MACE-MPA-0 (machine-learned potential) predicts that Cu5NiSb2 [I4/mmm] has a compression modulus of 110 GPa.

MACE-MPA-0 (machine-learned potential) predicts that LaPd4Sn2 [P42/mnm] has a compression modulus of 97 GPa.